Y2Cu3Ga5 (space group Ibam)
functional: r²SCAN
electrons per atom (filled shells, Ga 4p): 2.4
band centre from the Fermi level (filled shells, Ga 4p): -3.19 eV

PdCu₄ (space group P4₂/m)
functional: r²SCAN
electrons per atom (filled shells, Pd 4d): 9.5
band centre from the Fermi level (filled shells, Pd 4d): -3.11 eV
electrons per atom (filled shells, Cu 3d): 9.8
band centre from the Fermi level (filled shells, Cu 3d): -2.71 eV

C8H6O3W (space group P21/c)
functional: r2SCAN+rVV10
electrons per atom (filled shells, O 2p): 4.4
band centre from the valence band top (filled shells, O 2p): -5.88 eV

SrInGe (space group C2/m)
functional: r²SCAN
electrons per atom (filled shells, Ge 4p): 3.4
band centre from the Fermi level (filled shells, Ge 4p): -2.60 eV

Rb₂SrPbSb₂ (space group Ibam)
functional: r2SCAN+rVV10
electrons per atom (filled shells, Rb 4p): 6.0
band centre from the valence band top (filled shells, Rb 4p): -12.71 eV
electrons per atom (filled shells, Pb 6s): 1.9
band centre from the valence band top (filled shells, Pb 6s): -8.27 eV
electrons per atom (filled shells, Pb 6p): 2.2
electrons per atom (filled shells, Sb 5s): 1.8

Pb4O2SCl2 (space group C2/m)
functional: r2SCAN+rVV10
electrons per atom (filled shells, S 3p): 4.7
band centre from the valence band top (filled shells, S 3p): -2.13 eV
electrons per atom (filled shells, Cl 3p): 5.5
band centre from the valence band top (filled shells, Cl 3p): -2.89 eV

KCa(NH2)3 (space group P21/c)
functional: r²SCAN
electrons per atom (filled shells, K 3p): 6.0
band centre from the valence band top (filled shells, K 3p): -13.33 eV
electrons per atom (filled shells, N 2p): 4.5
band centre from the valence band top (filled shells, N 2p): -2.74 eV
electrons per atom (filled shells, H 1s): 0.4
band centre from the valence band top (filled shells, H 1s): -5.85 eV

Ba₃Ga₂ZrO₈ (space group P-3m1)
functional: r²SCAN
electrons per atom (filled shells, Zr 4d): 1.9
band centre from the valence band top (filled shells, Zr 4d): -3.29 eV
electrons per atom (filled shells, O 2p): 5.1
band centre from the valence band top (filled shells, O 2p): -1.89 eV

Ba₄Rh₂CuZn (space group P-6m2)
functional: r2SCAN+rVV10
electrons per atom (filled shells, Ba 5p): 6.0
band centre from the Fermi level (filled shells, Ba 5p): -14.10 eV
electrons per atom (filled shells, Rh 4d): 9.0
band centre from the Fermi level (filled shells, Rh 4d): -1.91 eV
electrons per atom (filled shells, Cu 3d): 9.8
band centre from the Fermi level (filled shells, Cu 3d): -2.89 eV

BaLaCuCoO₅ (space group P4mm)
functional: r2SCAN+U
electrons per atom (filled shells, Ba 5p): 5.9
band centre from the valence band top (filled shells, Ba 5p): -11.15 eV
electrons per atom (filled shells, La 5d): 1.2
band centre from the valence band top (filled shells, La 5d): -2.80 eV
electrons per atom (filled shells, La 4f): 0.2
band centre from the valence band top (filled shells, La 4f): -1.57 eV

C₁₄H₁₃CoNO₇ (space group P-1)
functional: r2SCAN+rVV10
electrons per atom (filled shells, C 2p): 2.5
band centre from the valence band top (filled shells, C 2p): -6.21 eV
electrons per atom (filled shells, O 2p): 4.8
band centre from the valence band top (filled shells, O 2p): -5.08 eV

Ag4In2Al (space group Cm)
functional: r²SCAN
electrons per atom (filled shells, Ag 4d): 9.8
band centre from the Fermi level (filled shells, Ag 4d): -5.20 eV
electrons per atom (filled shells, In 5s): 1.2
band centre from the Fermi level (filled shells, In 5s): -5.59 eV
electrons per atom (filled shells, In 5p): 2.3
band centre from the Fermi level (filled shells, In 5p): -3.93 eV